Computed values

CrMoC2 (No. 164), (10-10) surface plane, 9.7 Å thick film | r2SCAN (remark: doubtful) | density of states within about 0.2 eV of the Fermi level 0.507 states/eV per atom